According to TASK, Ta at the Nb position in tetragonal Mo5VNb2 (space group I4/mmm, No. 139) (25% Ta doping) has a N(E) within ~0.4 eV of EF of 0.576 states/eV per atom.
At the PBEsol level, Ag substituting for Hf in cotunnite HfO2 (space group Pnma) (12.5% Ag) shows a calculated largest energy gap near the Fermi level of 3.003 eV and a calculated gap between the highest occupied and lowest unoccupied levels of 0.117 eV. Experiment gives undoped HfO2 (phase not stated) a band gap of 5.68 eV.
At the PBEsol level, monoclinic AlIn6P3As4 (space group Cm, No. 8) shows a lattice parameter a of 6.669 Å, a cell length b of 3.874 Å and a unit cell dimension c of 22.80 Å.
According to r2SCAN, orthorhombic SnTi2Pb3O9 (space group Pmm2, No. 25) has a lattice parameter a of 3.967 Å, a cell length b of 11.83 Å and a unit cell dimension c of 4.193 Å.
At the rev-vdW-DF2 level, the (001) surface of monoclinic BiRuAs (space group P2_1/c, No. 14) (film thickness 9.0 Å) (remark: doubtful: it includes the strain energy of another functional's geometry) shows a surface energy of 1.1 J/m2.
At the PBEsol level, NiCu7Zn4 (space group P-1) shows a N(E) within ~0.4 eV of EF of 0.338 states/eV per atom.
According to rVV10, a neutral native Sn interstitial in trigonal Sn2TaS4Se2 (space group P-3m1, No. 164) (relative to the pure elements, supercell of 36 atoms) has an E_form of 0.2 eV.
At the PBEsol level, the (100) surface of SrCaSb (space group I4/mmm) (4.8 Å film) shows a calculated Eg^dir of 0.360 eV.
At the r2SCAN level, W at the vanadium position in orthorhombic GaVHf (space group Imma, No. 74) (substitution level 1/12) shows a substitution energy of 0.2 eV.
According to r2SCAN, orthorhombic Zn5Au6Mg (space group Immm, No. 71) has a lattice parameter a of 4.455 Å, a cell length b of 6.481 Å, a unit cell dimension c of 13.21 Å, a density of 13.35 g/cm³, a mean nearest-neighbour distance of 2.710 Å and a separation of the closest pair of atoms of 2.700 Å.
At the HISS level, a neutral missing Si atom (next to 1 Fe, 6 Mn and 6 Si) in rhombohedral FeMn3Si4 (space group R3, No. 146) (32-atom supercell) shows a N(E) within ~0.4 eV of EF of 0.262 states/eV per atom, a spin polarization near the Fermi level of -21.96 %, a net spin magnetisation per cell of 41.01 μ_B and a largest on-site spin moment of 3.387 μ_B.
According to PBEsol, Ni at the Zn position in chalcopyrite SnZnP2 (space group I-42d, No. 122) (substitution level 1/8) has a substitution energy of 0.5 eV.
At the HISS level, the (11-20) surface of MgZn3Se3Te (space group P3m1) (10.3 Å film) shows a calculated electronic band gap of 2.9 eV.
At the WC level, monoclinic PtRhMg6 (space group C2/m, No. 12) shows a N(E) within ~0.4 eV of EF of 0.348 states/eV per atom.
At the HSE06 level, Ga at the Ge position in tetragonal TiGeO4 (space group I4_1md, No. 109) (substitution level 1/8) shows a calculated largest energy gap near the Fermi level of 3.057 eV and a calculated gap between the highest occupied and lowest unoccupied levels of 0.000 eV.
At the LDA level, monoclinic SnSc2ZnN4 (space group Pm, No. 6) shows a harmonic mean of the directional hole effective masses of 1.599 m_e.
At the GAM level, the (001) surface of cubic Pt12W (space group Im-3, No. 204) (film thickness 7.4 Å) shows an E_vac − EF of 5.3 eV.
At the PBEsol level, a neutral Cr antisite on the Sr site in tetragonal CrSrF4 (space group I4/mcm, No. 140) (24-atom supercell) shows a net spin magnetisation per cell of 20 μ_B and a largest on-site spin moment of 3.385 μ_B.
At the HSEsol level, Rh6NiPt (space group Cmmm) (remark: doubtful) shows an atomic volume of 13 Å3/atom.
According to r2SCAN+D3(BJ)-ATM, the (10-10) surface of BaMo3Se3 (space group P63/m) (7.7 Å film) has an E_vac − EF of 2.5 eV.
According to rev-vdW-DF2, the (111) surface of cubic Zn3Mo (space group Pm-3m, No. 221) (film thickness 6.6 Å) has a N(E) within ~0.2 eV of EF of 0.900 states/eV per atom.
At the r2SCAN+SOC level, the (010) surface of orthorhombic Mo3V (space group Immm, No. 71) (film thickness 6.5 Å) shows an E_vac − EF of 4.8 eV.
According to r2SCAN, the (010) surface of YSc5S6 (space group C2/m) (11.0 Å film) (remark: doubtful) has a N(E) within ~0.2 eV of EF of 0.424 states/eV per atom.
According to optPBE-vdW, the (101) surface of Ti5MoRu4 (space group P4/mmm) (12.0 Å film) has a N(E) within ~0.2 eV of EF of 0.642 states/eV per atom.
According to SevenNet-0 (machine-learned potential), a neutral Pt antisite on the Nb site in trigonal PtNbHfS6 (space group P3m1, No. 156) (relative to the pure elements, supercell of 36 atoms) (remark: doubtful: it includes the strain energy of another functional's geometry) has an E_form of 2.0 eV.
According to HSE06, the (110) surface of tetragonal Nb2HfCN2 (space group I4mm, No. 107) (film thickness 4.4 Å) has a N(E) within ~0.2 eV of EF of 0.337 states/eV per atom.
According to HSE06, a neutral missing F atom (next to 1 Cr) in orthorhombic GaCrAg2F8 (space group Cmmm, No. 65) (24-atom supercell) has a calculated gap between the highest occupied and lowest unoccupied levels of 1.660 eV, a net spin magnetisation per cell of 7 μ_B and a largest on-site spin moment of 3.242 μ_B.
According to rVV10, a neutral missing Ca atom in monoclinic CaGe3S4 (space group Pm, No. 6) (32-atom supercell) has an average outward displacement of the defect's nearest neighbors of 0.077 Å and a max. displacement of host atoms of 0.184 Å.
At the HISS level, the (100) surface of tetragonal NiCs2Cl5 (space group I4mm, No. 107) (film thickness 10.8 Å) shows a valence band maximum below the vacuum level of 8.0 eV.
According to HSE06, S at the As position in tetragonal Al2In3AsSb4 (space group I-4m2, No. 119) (substitution level 1/5) has a calculated largest energy gap near the Fermi level of 0.504 eV and a calculated gap between the highest occupied and lowest unoccupied levels of 0.000 eV.
According to HSE06, a neutral Ba antisite on the Tl site (site 2 of 2) in rhombohedral Tl2SrBaI6 (space group R3, No. 146) (30-atom supercell) has an average outward displacement of the defect's nearest neighbors of -0.112 Å and a max. displacement of host atoms of 1.043 Å.
At the HSE06 level, the (100) surface of monoclinic AuMnO3 (space group P2_1/m, No. 11) (film thickness 8.9 Å) (remark: not the ground state) shows a largest on-site spin moment of 3.647 μ_B.